Calculations on a metal with a share of the trapped electrons at an O vacancy holding one H (charge -1; with two electrons trapped on metals) in a-InGaZnO4 at a low density of 4.75 g/cm³ with LAK on r²SCAN geometries (remark: such values missed their lab check, which had only other elements; a learned potential made the glass; some sites may ionize in a larger cell; some sites aren't minima in HSE06; some sites include a lasting rearrangement of the glass; most sites are probably less stable than at charge +1) yield a size of the quadrupole coupling C_Q of ¹¹⁵In (mean over 26 sites where that is In) of 286 MHz, a size of the quadrupole coupling C_Q of ¹¹⁵In (lowest of 26 sites where that is In) of 110 MHz, a size of the quadrupole coupling C_Q of ¹¹⁵In (highest of 26 sites where that is In) of 437 MHz, a scatter (1σ) of the size of the quadrupole coupling C_Q of ¹¹⁵In (over 26 sites where that is In) of 92 MHz, a size of the quadrupole coupling C_Q of ¹¹⁵In (mean over the 5 sites where it's bonded to 2 O) of 354 MHz and a size of the quadrupole coupling C_Q of ¹¹⁵In (mean over the 9 sites where it's bonded to 3 O) of 322 MHz.
Calculations on the nearest metal to an H on metal at interstitial H (charge -1) in amorphous In-Ga-Zn oxide (In:Ga:Zn = 10:1:1) with r²SCAN (remark: such values missed their lab check, which had only other elements; a learned potential made the glass; some sites include a lasting rearrangement of the glass; most sites probably have a lower form) yield a size of the quadrupole coupling C_Q of ¹¹⁵In (mean over 14 sites where that is In) of 255 MHz, a size of the quadrupole coupling C_Q of ¹¹⁵In (lowest of 14 sites where that is In) of 179 MHz, a size of the quadrupole coupling C_Q of ¹¹⁵In (highest of 14 sites where that is In) of 384 MHz, a scatter (1σ) of the size of the quadrupole coupling C_Q of ¹¹⁵In (over 14 sites where that is In) of 61 MHz, a size of the quadrupole coupling C_Q of ¹¹⁵In (mean over the 4 sites where it's bonded to 4 O and 1 H) of 290 MHz and a size of the quadrupole coupling C_Q of ¹¹⁵In (mean over the 10 sites where it's bonded to 5 O and 1 H) of 241 MHz.
With LAK on r²SCAN geometries, we obtain for a metal with a share of the trapped electrons at interstitial H (charge -1; with two electrons trapped on metals) in amorphous In-Ga-Zn-O (In:Ga:Zn = 3:1:2) (remark: such values missed their lab check, which had only other elements; a learned potential made the glass; most sites may ionize in a larger cell; some sites aren't minima in HSE06; some sites include a lasting rearrangement of the glass; most sites are probably less stable than at charge +1) a size of the quadrupole coupling C_Q of ¹¹⁵In (mean over the 6 sites where it's bonded to 5 O) of 166 MHz.
Calculations on the nearest metal to an H on metal at an O vacancy holding one H (charge +1) in amorphous In-Ga-Zn-O (In:Ga:Zn = 3:2:1) with r²SCAN (remark: such values missed their lab check, which had only other elements; a learned potential made the glass; some sites include a lasting rearrangement of the glass) yield a size of the quadrupole coupling C_Q of ¹¹⁵In (mean over 5 sites where that is In) of 206 MHz, a size of the quadrupole coupling C_Q of ¹¹⁵In (lowest of 5 sites where that is In) of 79 MHz, a size of the quadrupole coupling C_Q of ¹¹⁵In (highest of 5 sites where that is In) of 340 MHz and a scatter (1σ) of the size of the quadrupole coupling C_Q of ¹¹⁵In (over 5 sites where that is In) of 105 MHz.
Calculations on the metal atom (of those within 4 Å) whose 1s level changes most at an O vacancy (charge +2) in amorphous In-Zn mixed oxide with a molar In-to-Zn ratio of 1:2 with LAK on r²SCAN geometries (remark: such values missed their lab check, which had only other elements; a learned potential made the glass; some sites aren't minima in HSE06; some sites include a lasting rearrangement of the glass) yield a size of the quadrupole coupling C_Q of ¹¹⁵In (mean over 4 sites where that is In) of 249 MHz, a size of the quadrupole coupling C_Q of ¹¹⁵In (lowest of 4 sites where that is In) of 192 MHz, a size of the quadrupole coupling C_Q of ¹¹⁵In (highest of 4 sites where that is In) of 346 MHz and a scatter (1σ) of the size of the quadrupole coupling C_Q of ¹¹⁵In (over 4 sites where that is In) of 67 MHz.
Calculations on the nearest metal to an H on metal at an O vacancy holding two H (charge +2) in amorphous In2O3 (a-In2O3) with LAK on r²SCAN geometries (remark: such values missed their lab check, which had only other elements; a learned potential made the glass) yield a size of the quadrupole coupling C_Q of ¹¹⁵In (mean over 4 sites where that is In) of 231 MHz, a size of the quadrupole coupling C_Q of ¹¹⁵In (lowest of 4 sites where that is In) of 82 MHz, a size of the quadrupole coupling C_Q of ¹¹⁵In (highest of 4 sites where that is In) of 336 MHz and a scatter (1σ) of the size of the quadrupole coupling C_Q of ¹¹⁵In (over 4 sites where that is In) of 107 MHz.